DFT results

AsTe (P$\bar{3}$m1) by r2SCAN+rVV10 → DOS(E$_F$) (with SOC) 0.03 per eV per atom
Cr-Pt-Al compound CrPt$_6$Al (P4/mmm) by r²SCAN → DOS(E$_F$) (with SOC) 1.03 per eV per atom, cohesive energy with SOC 5.24 eV/atom
Cu-Rh-Sn compound Cu$_2$RhSn (P4/mmm) by r²SCAN → DOS(E$_F$) (with SOC) 0.56 per eV per atom
Ta-W-Mo compound TaW$_3$Mo$_4$ (Pmmm) by r²SCAN → DOS(E$_F$) (with SOC) 0.41 per eV per atom
yttrium palladium platinum silicide Y$_2$PdPt$_4$Si$_3$ (P$\bar{4}$m2) by r²SCAN → DOS(E$_F$) (with SOC) 0.54 per eV per atom
La3Y2Au3 (Immm) by r²SCAN → DOS(E$_F$) (with SOC) 0.86 per eV per atom
W-Fe-Ni compound WFe$_3$Ni$_{12}$ (P4/mmm) by r²SCAN → DOS(E$_F$) (with SOC) 0.57 per eV per atom, cohesive energy with SOC 4.84 eV/atom
CaTiSb3 (Pbcm) by r2SCAN+rVV10 → DOS(E$_F$) (with SOC) 0.62 per eV per atom
W$_5$SiB$_2$ (I4/mcm) by r²SCAN → DOS(E$_F$) (with SOC) 0.48 per eV per atom, cohesive energy with SOC 7.13 eV/atom
Sc2GaBi (Cmcm) by r²SCAN → DOS(E$_F$) (with SOC) 0.43 per eV per atom
Ca-Au-Zn compound Ca$_2$Au$_{12}$Zn$_5$ (R$\bar{3}$m) by r²SCAN → DOS(E$_F$) (with SOC) 0.34 per eV per atom
lanthanum gold gallium antimonide La$_2$Au$_4$Ga$_3$Sb (P$\bar{4}$m2) by r²SCAN → DOS(E$_F$) (with SOC) 0.42 per eV per atom
NbW3Mo8 (Cmmm) by r²SCAN → DOS(E$_F$) (with SOC) 0.46 per eV per atom
Ba-Bi compound Ba$_2$Bi$_3$ (P4/mbm) by r2SCAN+rVV10 → DOS(E$_F$) (with SOC) 0.88 per eV per atom
Nb2Ru5Ir (Pbam) by r²SCAN → DOS(E$_F$) (with SOC) 0.98 per eV per atom, cohesive energy with SOC 6.46 eV/atom
cesium mercury tin bromide Cs$_2$Hg$_2$SnBr$_4$ (I4/mmm) by r2SCAN+rVV10 → DOS(E$_F$) (with SOC) 0.05 per eV per atom